With r²SCAN + T-matrix and Boltzmann transport, we obtain for the Si(O) defect in ZnInGaO4 (indium gallium zinc oxide) (R3m) (ordered model, (1 Zn + 3 In)-coordinated O site, charge +4, Si relaxed off the site, like an interstitial beside a vacancy, no free-carrier scattering, 1e20 defects/cm³, 300 K, relaxation-time approximation) (remark: this method missed its lab check on dopants that give free carriers; the defect's scattering is probably a little low; the real, disordered material conducts heat much less well; rough, as an atom is too loosely held to be harmonic) a frequency below which phonons contribute 50% of κL of 0.99 THz and a Λph at 50% cumulative κph of 170 nm.